Computed values

formula, system, theory, result
gaseous FeCl(CO)4⁻, "singlet, anion of: tetracarbonylchloroiron", ωB97X-D3(BJ), Fe–Cl interatomic distance 2.365 angstrom; distance from the Fe centre to the nearest ligand C atom 1.748 angstrom; maximum Fe–C distance (central atom to ligand) 1.797 angstrom; smallest angle subtended at iron by two bonded carbon atoms 93 deg; maximum C–Fe–C valence angle 120 deg; smallest C–Fe–Cl bond angle 87 deg
gaseous FeCl(CO)3⁺, "quintet, cation of: tricarbonylchloroiron", ωB97X-D3(BJ), Fe–Cl interatomic distance 2.108 angstrom; Fe–C distance (center to ligand) 2.167 angstrom; smallest angle subtended at iron by two bonded carbon atoms 101 deg; maximum C–Fe–C valence angle 124 deg; smallest C–Fe–Cl bond angle 103 deg; largest C–Fe–Cl bond angle 112 deg